Computed values

| formula | space group | system | method | remark | result |
|---|---|---|---|---|---|
| the aqueous half-reaction [Cu(NH3)2(H2O)4]³⁺ + e⁻ ⇌ [Cu(NH3)2(H2O)4]²⁺ | - | - | PBE0-D3(BJ)/SMD//B3LYP-D4 with no outer waters and a literature proton hydration energy | the same calculation in ωB97M-V/SMD missed its lab check; the method's mean absolute error on like measurements is 0.38 V | standard reduction potential vs SHE 2.98 V |
| gallium monoarsenide | - | Ti_{Ga}, defect conc. 1E20/cm3, q = -1, 2 unpaired e⁻, excl. free-carrier scattering | PBEsol (partly with r2SCAN force constants) + T-matrix and Boltzmann transport | the same calculation in r2SCAN missed its lab check on dopants that give free carriers; the defect's scattering is probably a little low; leaves out scattering by the defect's spin or reorientation; from a small supercell, whose images affect the defect strongly; the force constants are rough; sensitive to a small gap between the defect's levels | mean phonon-defect scattering rate (0.5 THz) 0.094 ns⁻¹; mean phonon-defect scattering rate (1 THz) 2.3 ns⁻¹; mean phonon-defect scattering rate (1.5 THz) 36 ns⁻¹; mean phonon-defect scattering rate (2 THz) 80 ns⁻¹; mean phonon-defect scattering rate (3 THz) 43 ns⁻¹; mean phonon-defect scattering rate (4 THz) 3.9 ns⁻¹ |
| β-trisilicon tetranitride | #176 | nearest-neighbor P_{Si}–P_{Si} pair, M_tot = 0 μ_B at q = +2, M_tot = 1 μ_B at q = +1 | HISS | one charge is never the lowest (negative U); the pair isn't bound at some charges; such values missed their lab check | emission width at 0 K (electron capture at charge +2) 0.43 eV; emission width at 0 K (hole capture at charge +1) 0.80 eV |
| hafnium zirconate | #7 | N_{O}, at an O site coordinated by 2 Hf and 2 Zr (mean distance 2.19 Å), magnetic moment 1 μB in charge state +6 and 0 μB in charge state +5 | HISS | it has rearranged away from the named sites; one charge is never the lowest (negative U); an unsure charge correction; a lower structure may be missing; such values missed their lab check | relaxation energy (charge +6, from the geometry of charge +5) 1.38 eV; Huang Rhys factor (charge +6, from the geometry of charge +5) 45; effective phonon energy (charge +6, along the +6/+5 configuration coordinate) 26 meV; effective phonon energy (charge +5, along the +6/+5 configuration coordinate) 28 meV |
| As vacancy in the interfacial region between Al₂O₃ and the Ga-terminated GaAs(001) substrate | - | IF 1, upper cation-terminated (001) GaAs face against Al₂O₃, depth 4.7 Å in GaAs, NN: 4 Ga | HSE06 hybrid DFT | one site in one model; a metastable level; this method missed its lab check | transition level above valence band of amorphous Al2O3 (0/-1) 3.41 eV; transition level below conduction band of amorphous Al2O3 (0/-1) 2.03 eV |
| electron-induced cleavage of a free GeF₄(PH₃) molecule into neutral GeF₄, the PH₃⁺ fragment ion and 2 outgoing electrons | - | - | CCSD(T)//ωB97X-D3(BJ) | not checked against measurements | thermochemical threshold energy at 0 K 9.82 eV |
| Al/H co-substituted polar orthorhombic ZrO₂, Al at 6.25% of the cation sublattice and H at 3.12% of the anion sublattice | - | zero stress, single Zr₃₀Al₂O₆₂H₂ SQS cell, homogeneous polarization switching with polar and spacer layers interchanged | DFT (PBEsol) | the same calculation in r2SCAN+rVV10 missed its lab check; real films switch at far lower fields | intrinsic coercive field from the path's steepest slope (forward) 8.2 MV/cm; intrinsic coercive field from the path's steepest slope (backward) 4.1 MV/cm |
| Al/Ru-terminated RuAl(110) with adsorbed CH₃C(CH₂)OH | - | - | RPBE//rev-vdW-DF2 | the same calculation in rev-vdW-DF2 missed its lab check | adsorption energy (negative if bound) -0.26 eV; formation energy (against CH4(g), H2O(g) and H2(g)) 3.46 eV |
| HCOOH* → HCOO* + H* on Ir(111) precovered with 7.8 CO/nm² | - | slab area 1.03 × 10⁻¹⁴ cm² per cell | rev-vdW-DF2 | not checked against measurements | reaction energy (each species adsorbed separately) -0.52 eV |
| amorphous indium zinc oxide with an atomic In:Zn ratio of 2:1 | - | O atom (bonded to 3 In; 3.12 Å from the defect) at two interstitial H from a split H2 (charge 0; as one H on metal and a hydroxyl; the metals nearest to either H are Zn at 1.6 Å, Zn at 2.4 Å, In at 2.5 Å, Zn at 2.6 Å and In at 2.7 Å) | r2SCAN meta-GGA | such values missed their lab check; a learned potential made the glass | quadrupole coupling C_Q of ¹⁷O 4.35 MHz; field-gradient asymmetry η 0.47 |
| oxygen-vacancy–sulfur complex near the interface of an amorphous HfO₂ film on amorphous In₂O₃ | - | d_int = 0.0 Å (in a-HfO₂, from interface #1) | HISS | one site in one model; one charge is only metastable; the glass itself may hold the carrier; the defect moves or rebonds away from this site; includes a wider rearrangement of the stack; an unsure charge correction; its depth differs with its charge; the same calculation in HSE06 missed its lab check | transition level above valence band of amorphous In2O3 (+6/+5) 3.61 eV; transition level above valence band of amorphous In2O3 (+4/+3) 3.82 eV |
| lead zirconate titanate 50/50 | #160 | Mnᵢ | r2SCAN meta-GGA | this charge state isn't settled | Bader charge of the Mn atom (defect charge +7) 1.65 e; Bader charge of the Mn atom (defect charge +4) 1.66 e; Bader charge of the Mn atom (defect charge +3) 1.59 e; Bader charge of the Mn atom (defect charge +2) 1.34 e; Bader charge of the Mn atom (defect charge +1) 1.18 e; Bader charge of the Mn atom (defect charge 0) 1.09 e |
| aluminium nitride | - | Cr_{Al}, charge -1, spin 2, about C3v symmetry, nucleus: N with 4 Al at 1.87 to 1.90 Å, 4.8 Å from the atom with the most spin, mean of 6 alike | DD-PBE0 on HSE06 geometries | - | isotropic ¹⁴N hyperfine coupling a 0.41 MHz; axial ¹⁴N hyperfine coupling b (A∥ = a + 2b) 0.08 MHz; quadrupole coupling eQVzz/h of ¹⁴N -0.32 MHz; net spin on the atom (in its Voronoi cell) 0.003 electrons |
| Pmc21 MgZnO₂ doped with 1.3×10^21 cm^-3 F on O sites (3.12% substitution) | - | ordered alloy, periodic array of neutral dopants, site beside 2 Mg and 2 Zn, at the undoped r2SCAN lattice, site symmetry m, no spin-orbit coupling | LAK on r2SCAN geometries | the same calculation in HSE06 missed its lab check; another form is close in energy, and other methods may prefer it | Fermi level above the valence band edge 3.822 eV; rise of the absorption edge 0.980 eV; optical effective mass of the electrons 0.517 m_e; unscreened plasma energy 1.88 eV |
| clean Cu(100) | - | ordered monolayer of the carboxylic acid C13H10O2 (R-COOH → RCOO* + ½ H2, R = biphenyl-4-yl), coverage 4.51 molecules nm⁻², 2 per surface cell | BEEF-vdW on rev-vdW-DF2 geometries | not checked against measurements | reaction energy per molecule (from the uncoated surface and the gas, negative if favourable) -1.23 eV; work function of the uncoated surface 4.73 eV |
| AgSbP₂Se₆ monolayer isostructural with monolayer CuInP₂S₆ | - | zero polar displacement, variable-cell relaxed | r2SCAN meta-GGA | not checked against measurements; it has no polar well | energy relative to the polar form -0.01 meV per 10-atom cell |
| β-gallium sesquioxide | - | Fe_{Ga}, charge -1, spin 2, on the Ga site with 6 O at a mean 2.00 Å, about Cs symmetry, nucleus: Ga with 6 O at 1.95 to 2.10 Å, 3.11 Å from the atom with the most spin, mean of 2 alike | PBEsol on HSE06 geometries | the isotropic part lacks core polarization | isotropic ⁶⁹Ga hyperfine coupling a 0.77 MHz; axial ⁶⁹Ga hyperfine coupling b (A∥ = a + 2b) 0.62 MHz |
| ferroelectric lithium metatantalate | #161 | substitutional vanadium on the Li site | HSE06 hybrid DFT | a charge may not be stable; less sure for a partly filled d or f shell; the host's gap is unsure; this method missed its lab check | transition level above valence band (+1/0) 5.20 eV; transition level below conduction band (+1/0) 0.23 eV |
| zircon (ZrSiO₄) | - | Mn_{Si} | HSE06 hybrid DFT | less sure for a partly filled d or f shell; a charge may not be stable; the host's gap may be too narrow; this method missed its lab check | transition level above valence band (+2/+1) 0.14 eV; transition level below conduction band (+2/+1) 6.32 eV |
| CH₃NCH(a) → CH₂NCH(a) + H(a) on the Pt(111) facet | - | - | rev-vdW-DF2 | this method missed its lab check | activation barrier from the adsorbed reactant 0.85 eV |
| acetylacetone (enol) adsorbed on bare WC(0001), ending in W | - | coverage 1.14 per nm², intact | r2SCAN+rVV10 | this method missed its lab check | adsorption energy (negative if bound) -2.91 eV |
| the gas-phase protolysis Sn(CH3)3(OH) + H2O → Sn(CH3)2(OH)2 + CH4 | - | - | transition-state theory with Eckart tunneling on PBE0-D3(BJ)//ωB97X-D3(BJ) | the same calculation in ωB97M-V missed its lab check on rates | log10 of the rate constant in cm³ molecule⁻¹ s⁻¹ (100 °C, high-pressure limit) -30.8; log10 of the rate constant in cm³ molecule⁻¹ s⁻¹ (200 °C, high-pressure limit) -27.3; log10 of the rate constant in cm³ molecule⁻¹ s⁻¹ (300 °C, high-pressure limit) -24.9; log10 of the rate constant in cm³ molecule⁻¹ s⁻¹ (400 °C, high-pressure limit) -23.2 |
| 4H-carborundum | #186 | nearest-neighbor Hᵢ–Ti_{Si} pair, Si(k) site, total magnetization 0 μ_B (q = +1) and 1 μ_B (q = 0) | HISS | one charge is never the lowest (negative U); one vibration describes it poorly; from an extrapolated curve; such barriers missed their lab check, and real ones can be far lower | classical capture barrier from the configuration-coordinate curves (electron capture at charge +1) 0.59 eV |
| antipolar orthorhombic (Pbca) HfO2 with Tm on 6.25% of the cation sites and compensating vacancies on 1.56% of the O sites | - | stress-free, one quasi-random Hf30Tm2O63 cell | r2SCAN+rVV10 | not checked against measurements | energy relative to the polar Pca21 phase -15.1 meV per formula unit |